DFT results

Calculations on ordered CsK0.5Rb0.5Te0.5Se2.5 (Cm) with r²SCAN yield a volume per atom of 37 Å³ per atom. Calculations on an IrSn2(311) slab (Fm-3m) (9.6 Å film) with PET-OMat-S (machine-learned potential) yield a surface energy γ of 1.0 J m-2. Calculations on a Ba dopant on a Ca site (12-fold site) in Ca3Zn2Ga9 (C2/m) (1 in 6) with r²SCAN yield a density of states within about 0.4 eV of the Fermi energy of 0.326 states/eV per atom. With GGA-PBEsol, we obtain for In3GaAs2Sb2 (C2/m) a ΔEf of 0.0 eV atom⁻¹. Calculations on a Pd dopant on an Ir site in pyrite IrO2 (1 in 16) with r²SCAN yield a density of states within about 0.4 eV of the Fermi energy of 0.600 states/eV per atom. Calculations on a neutral O vacancy (site 4 of 7) in ThTa2O7 (P-1) (40-atom cell) with HSE06 yield a computed E_LUMO − E_HOMO of 0.000 eV. Calculations on Ti2AgCu3 (P3m1) with EAM (force field) yield a frequency of the lowest Γ-point optical mode (negative values denote imaginary frequencies) of 47.99 cm⁻¹. Calculations on LaCd3 (P6_3/mmc) with GGA-PBEsol yield an a of 6.834 Å, a length of lattice vector c of 4.922 Å, a density ρ of 7.944 g/cc, a mean distance to the closest neighbouring atom of 3.111 Å and a La–neighbour distance averaged over the 12 closest atoms of 3.333 Å. With GGA-PBEsol, we obtain for an ordered In0.8Ga0.2As0.6Sb0.4(010) slab (Cm) (8.7 Å film) an electron affinity χ of 3.9 eV. Calculations on a neutral Cl-on-Br antisite in Cs2OsCl4Br2 (I4/mmm) (36-atom cell, from the pure elements) with GGA-PBEsol yield an E_f of -0.3 eV. With vdW-DF-C09, we obtain for a W4Mo4Cr(010) slab (Fmmm) (4.7 Å film) (remark: doubtful: it includes the strain energy of another functional's geometry) a surface energy γ of 4.0 J m-2. With HSE06, we obtain for the (10-10) surface of CeSn (P63/mmc) (11.3 Å film) (remark: doubtful) a density of states within about 0.2 eV of the Fermi energy of 1.750 states/eV per atom.